According to PBEsol on HSE06 geometries, the V_{Si} defect in 4H-SiC (4H polytype, charge -3, spin 1/2, on the quasi-cubic site of Si, about Cs symmetry, nucleus: C with 3 Si at 1.78 to 1.79 Å, 3.39 Å from the atom with the most spin, mean of 2 alike) (remark: a mean over unlike nuclei or directions) has an isotropic ¹³C hyperfine coupling constant of 14.7 MHz, a ¹³C anisotropic hyperfine parameter b (A∥ = a + 2b) of 9.49 MHz and a N↑ − N↓ in the atom's Voronoi cell of 0.107 electrons. At the PBEsol on HSE06 geometries level, O_{C}–V_{C} in C (Fd-3m) (charge -1, spin 3/2, about Cs symmetry, nucleus: C with 4 C at 1.54 to 1.56 Å, 4.71 Å from the atom with the most spin, mean of 2 alike) (remark: the ground state is unsure) shows an isotropic ¹³C hyperfine coupling constant of 9.48 MHz, a ¹³C anisotropic hyperfine parameter b (A∥ = a + 2b) of 1.26 MHz and a N↑ − N↓ in the atom's Voronoi cell of 0.030 electrons.